Calculated properties

compound; system; method; remark; result
the reaction AlH2(acac)* → AlH(acac)* + H* on Cu(111); acac: acetylacetonate; rev-vdW-DF2; "the saddle is mainly another motion than the bond's breaking; further bonds break past the saddle"; "Al-H distance in the transition state (breaking bond) 2.14 Å; magnitude of the transition state's imaginary frequency (rigid slab) 450 cm-1; net Bader charge on the adsorbate in the transition state 0.40 e; zero-point correction to the forward barrier -0.08 eV"
the reaction AlH(EtCp)* → Al(EtCp)* + H* on Al/Ir-terminated IrAl(110); -; rev-vdW-DF2; DFT didn't follow the whole path; "Al-H distance in the transition state (breaking bond) 1.65 Å; magnitude of the transition state's imaginary frequency (rigid slab) 685 cm-1; net Bader charge on the adsorbate in the transition state 0.28 e; zero-point correction to the forward barrier -0.04 eV"
reaction AlH3(N(CH3)3)* → AlH2(N(CH3)3)* + H* on Al-terminated θ-CuAl2(001) precovered with 2.2 acac per nm²; 1.83 nm² cell, acac: acetylacetonate; rev-vdW-DF2; "the layer has a lower arrangement that the search missed; the barrier may be too high, as the path starts above the reactants' lowest state; the layer rearranges into a higher form than its reference, and a lower one may exist"; "Al-H distance in the transition state (breaking bond) 2.64 Å; magnitude of the transition state's imaginary frequency (rigid slab) 176 cm-1; zero-point correction to the forward barrier -0.06 eV"
the reaction AlHCl2* → AlCl2* + H* on Ni(111); -; rev-vdW-DF2; the saddle is mainly another motion than the bond's breaking; "Al-H distance in the transition state (breaking bond) 1.61 Å; magnitude of the transition state's imaginary frequency (rigid slab) 349 cm-1; net Bader charge on the adsorbate in the transition state 0.12 e; zero-point correction to the forward barrier -0.03 eV"
the reaction AlH(N(CH3)3)* → Al(N(CH3)3)* + H* on Al-terminated Al3Ta(110); -; rev-vdW-DF2; the saddle has no imaginary mode on a rigid slab; "Al-H distance in the transition state (breaking bond) 2.94 Å; net Bader charge on the adsorbate in the transition state -0.46 e; zero-point correction to the forward barrier -0.02 eV"
reaction AlH(Me-amd)* → Al(Me-amd)* + H* on Al/Co-terminated CoAl(110); Me-amd: N,N'-dimethylacetamidinate; rev-vdW-DF2; -; "Al-H distance in the transition state (breaking bond) 2.35 Å; magnitude of the transition state's imaginary frequency (rigid slab) 416 cm-1; net Bader charge on the adsorbate in the transition state 0.75 e"
dissociation of adsorbed AlHF2 into adsorbed AlF2 and H on Mo(110); -; rev-vdW-DF2; -; "Al-H distance in the transition state (breaking bond) 2.37 Å; magnitude of the transition state's imaginary frequency (rigid slab) 266 cm-1; net Bader charge on the adsorbate in the transition state -0.52 e; zero-point correction to the forward barrier -0.03 eV"
reaction ScCp2* + AlH(CH3)2Cl* → ScHCp2* + Al(CH3)2Cl* on Al/Sc-terminated Al3Sc(111); -; rev-vdW-DF2; "the saddle is only one stage's, and another may be higher; DFT didn't follow the whole path"; "Al-H distance in the transition state (breaking bond) 2.26 Å; Sc-H distance in the transition state (forming bond) 2.14 Å; magnitude of the transition state's imaginary frequency (rigid slab) 134 cm-1; net Bader charge on the adsorbate in the transition state -0.64 e; zero-point correction to the forward barrier 0.01 eV"
the reaction AlH3(N(CH3)3)* → AlH2(N(CH3)3)* + H* on Al/Ni-terminated NiAl(110) precovered with 2.4 acac per nm²; 1.64 nm² cell, acac: acetylacetonate; rev-vdW-DF2; -; "Al-H distance in the transition state (breaking bond) 2.62 Å; magnitude of the transition state's imaginary frequency (rigid slab) 409 cm-1; net Bader charge on the adsorbate in the transition state 0.37 e; zero-point correction to the forward barrier -0.08 eV"
AlH3Cl* + TiCl3* -> TiHCl3* + AlH2Cl* on Al-terminated Al3Ti (110); -; rev-vdW-DF2; "the saddle is only one stage's, and another may be higher; DFT didn't follow the whole path"; "Al-H distance in the transition state (breaking bond) 1.63 Å; H-Ti distance in the transition state (forming bond) 2.96 Å; magnitude of the transition state's imaginary frequency (rigid slab) 98 cm-1; net Bader charge on the adsorbate in the transition state -2.16 e; zero-point correction to the forward barrier -0.01 eV"
AlH(CH3)2Cl(ads) → Al(CH3)2Cl(ads) + H(ads) on Al-terminated γ-TiAl(110); -; rev-vdW-DF2; the saddle has no imaginary mode on a rigid slab; "Al-H distance in the transition state (breaking bond) 2.06 Å; net Bader charge on the adsorbate in the transition state -1.69 e; zero-point correction to the forward barrier 0.00 eV"
the reaction AlH(N(CH3)3)* → Al(N(CH3)3)* + H* on Co(0001); -; rev-vdW-DF2; -; "Al-H distance in the transition state (breaking bond) 2.12 Å; magnitude of the transition state's imaginary frequency (rigid slab) 361 cm-1; net Bader charge on the adsorbate in the transition state 1.25 e"